Calculated properties

| Crystal | Space group | Case | lab value | Functional | Remark | Result |
|---|---|---|---|---|---|---|
| Ta$_{2}$Zr(100) surface | I4/mmm | 5.0 Å thin film | - | WC | - | density of states within about 0.2 eV of the Fermi level 1.052 states/eV per atom |
| TaC | - | thin film exposing the (001) face, approx. thickness 9 Å, Ti instead of the outermost Ta | - | SCAN | - | work function 4.0 eV |
| Al$_{2}$GaN$_{3}$(010) surface | Imm2 | 4.7 Å thin film | - | GGA-PBEsol | - | ionization potential 5.4 eV |
| SnZn$_{2}$GeO$_{6}$ | R3 | neutral Sn-site vacancy (VSn), 40-atom supercell | - | GGA-PBEsol | - | mean outward shift of the defect site's first shell of neighbours 0.129 Å; largest shift of a host atom 0.475 Å |
| epsilon-TiH$_{2}$(101) surface | - | 10.2 Å thin film | - | DFT-LDA | - | work function 4.5 eV |
| ordered Sn$_{0.5}$Ge$_{0.25}$Si$_{0.25}$ | R3m | - | - | TPSS | - | density of states within about 0.4 eV of the Fermi level 0.183 states/eV per atom |
| Al$_{3}$Ga$_{2}$PSb$_{4}$ | Cm | neutral Sb-site vacancy (VSb) (next to 1 Al and 3 Ga), relative to the pure elements, supercell of 30 atoms | - | DFT-LDA | doubtful: it includes the strain energy of another functional's geometry | formation energy 3.4 eV |
| GeSi$_{2}$C$_{2}$Sn(100) surface | I$\bar{4}$m2 | 3.5 Å thin film | - | GGA-PBE | doubtful: the gap is so narrow that the bands may be crossed or inverted | calculated smallest direct gap 0.116 eV |
| CuCo$_{2}$(110) surface | I4/mmm | 7.2 Å thin film | - | GGA-PBE | - | magnetic moment 1.1 μB/atom |
| GaAl$_{2}$PAs$_{2}$(100) surface | Imm2 | 7.9 Å thin film | - | GGA-PBEsol | - | ionization potential 5.3 eV |
| PdNiSi2 | P21 | (001) surface, 9.3 Å film | - | GGA-PBE | - | work function 4.5 eV |
| InAlO3 | R3m | (11-20) surface, 6.5 Å film | - | GGA-PBEsol | - | ionization potential 6.6 eV |
| NiPt$_{4}$W$_{2}$Si$_{5}$ | Pm | - | - | r²SCAN | - | mean distance from W to its 7 nearest neighbours 2.549 Å |
| ordered Hf$_{0.5}$Zr$_{0.5}$N(11$\bar{2}$0) surface | P$\bar{6}$m2 | 4.7 Å thin film | - | PET-OMAD-S (machine-learned potential) | - | surface energy 2.5 J/m2 |
| ordered In$_{0.5}$Al$_{0.5}$Se | - | 2D form | - | GGA-PBE | - | highest zone-centre vibration of the computed cell 415.1 cm⁻¹ |
| SnSi$_{4}$C$_{3}$Ge$_{2}$ | P3m1 | neutral Si-site vacancy (VSi) (site 3 of 4), relative to the pure elements, supercell of 30 atoms | - | r²SCAN | - | formation energy 2.2 eV |
| GaCrS$_{2}$Br$_{2}$ | Pmm2 | - | - | DFT-LDA | - | largest spin moment on one atom 2.669 μB |
| Li$_{3}$PS$_{2}$Se$_{2}$ | P$\bar{4}$2$_{1}$m | - | - | r²SCAN | - | calculated smallest direct gap 2.508 eV |
| NaYF4 | - | (11-20) film, about 8 Å thick ({110} on the underlying cubic axes), with Sc for the outermost Y | - | GGA-PBE | - | ionization potential 8.1 eV |
| K$_{4}$OI$_{2}$(100) surface | I4/mmm | 5.4 Å thin film | - | PBE+D3(BJ) | - | electron affinity 1.0 eV |
| cubic SrF$_{2}$(111) surface | Fm$\bar{3}$m | 13.5 Å thin film | surface energy 0.356 J/m² (single crystal, (111) face, cleavage) | rev-vdW-DF2 | doubtful: it includes the strain energy of another functional's geometry | surface energy 0.5 J/m2 |
| ordered Sn$_{0.5}$Ge$_{0.5}$O$_{2}$(001) surface | I4$_{1}$/a | 8.2 Å thin film | - | PBEsol+D3 | - | ionization potential 7.7 eV |
| K2MnF4 | I4/mmm | neutral H interstitial, 28-atom cell | - | HSE | doubtful | calculated widest gap near the Fermi level 2.521 eV |
| ordered Ge$_{0.75}$Si$_{0.25}$ | Cm | neutral Si antisite on the Ge site (SiGe) (site 8 of 9), 36-atom supercell | - | HSE06@PBE | - | calculated widest gap near the Fermi level 0.892 eV; calculated gap between filled and empty levels 0.892 eV |
| ZnHgSeTe(11$\bar{2}$0) surface | P3m1 | 8.6 Å thin film | - | GGA-PBE | - | ionization potential 5.4 eV |
| ordered Cd$_{0.5}$Hg$_{0.5}$Te(100) surface | Pmn2$_{1}$ | 4.6 Å thin film | - | PBEsol+D3 | - | ionization potential 5.4 eV |
| AuCoSi$_{2}$(100) surface | Pmn2$_{1}$ | 5.3 Å thin film | - | GGA-PBE | - | surface energy 1.3 J/m2 |
| tetragonal WSi$_{2}$(101) surface | I4/mmm | 5.9 Å thin film | - | GGA-PBEsol | - | surface energy 2.5 J/m2 |
| vacancy-ordered double perovskite PdRb$_{2}$Cl$_{6}$(111) surface | Fm$\bar{3}$m | 17.1 Å thin film | - | SCAN | doubtful: it includes the strain energy of another functional's geometry | surface energy 0.1 J/m2 |
| wurtzite ZnS | P63mc | (10-10) surface, 9.8 Å film | bulk ZnS (2H, P63mc): band gap 3.91 eV (2 K, gap at Gamma) | HSE06@PBE | - | calculated smallest direct gap 3.510 eV |
| CuBaO$_{2}$(001) surface | Cmcm | 6.0 Å thin film | - | r²SCAN | - | mean distance to the nearest neighbour 2.062 Å; distance between the film's outermost nuclei 4.005 Å; shortest distance between two atoms 1.848 Å |
| SnGeBi4Te8 | C2/m | sheet, 1 layer | - | PBE0@PBE | - | electron affinity 3.8 eV |